Simulation summary

[DFT (r2SCAN)] SiC (F-43m), under uniaxial strain perpendicular to (111), in-plane lattice parameters fixed: lowest normal-mode frequency of a small supercell at tensile strain ε = 12% (centre-of-mass translations omitted, negative for an unstable mode) = 8.31 THz
[DFT (r2SCAN)] BaSnO3 (Pm-3m), cubic perovskite, ideal tensile test along [111], cell free to relax under zero stress in the other components: lowest normal-mode frequency of a small supercell at tensile strain ε = 7.5% (centre-of-mass translations omitted, negative for an unstable mode) = 1.96 THz, lowest normal-mode frequency of a small supercell at tensile strain ε = 10% (centre-of-mass translations omitted, negative for an unstable mode) = 0.98 THz
[DFT (r2SCAN)] GaSb (F-43m), uniaxial tension along [111] superimposed on a constant hydrostatic pressure of 4 GPa, other stress components relaxed, stress and strain relative to the hydrostatic state: lowest normal-mode frequency of a small supercell at tensile strain ε = 17.5% (centre-of-mass translations omitted, negative for an unstable mode) = 1.57 THz
[r²SCAN+rVV10] MoS2 (P6_3/mmc), 2H, (10-10)[-12-10] shear, all other stress components relaxed (remark: past the first instability in r2SCAN+rVV10): lowest vibrational frequency of a small supercell strained 17.5% in shear (rigid translations removed, imaginary shown as negative) = 0.56 THz
[DFT (r2SCAN)] NiGe (Pnma), MnP-type structure, axes b < a < c, in shear on (010) along [001], other stresses relaxed: lowest vibrational frequency of a small supercell strained 8.8% in shear (rigid translations removed, imaginary shown as negative) = 2.84 THz
[DFT (PBEsol)] Co (P6_3/mmc), tensile loading in the [0001] direction, uniaxial stress state: lowest normal-mode frequency of a small supercell at tensile strain ε = 7.5% (centre-of-mass translations omitted, negative for an unstable mode) = 2.52 THz, lowest normal-mode frequency of a small supercell at tensile strain ε = 10% (centre-of-mass translations omitted, negative for an unstable mode) = 0.90 THz
[DFT (r2SCAN)] Ti2AlN (P6_3/mmc), MAX phase, tensile loading along [2-1-10] under uniaxial-stress conditions: lowest normal-mode frequency of a small supercell at tensile strain ε = 15% (centre-of-mass translations omitted, negative for an unstable mode) = 2.95 THz, lowest normal-mode frequency of a small supercell at tensile strain ε = 17.5% (centre-of-mass translations omitted, negative for an unstable mode) = 1.90 THz
[DFT (r2SCAN)] Ru (P6_3/mmc), sheared along [0001] on (11-20), cell otherwise free to relax (remark: past the first instability in r2SCAN): lowest vibrational frequency of a small supercell strained 14% in shear (rigid translations removed, imaginary shown as negative) = -3.44 THz